Calculated properties

HSE06 predicts that PbCdSSe (space group P63mc) (on the lattice of HgCdSSe) (remark: without LO-TO splitting) has a highest-frequency Γ mode without LO–TO splitting of 337 1/cm.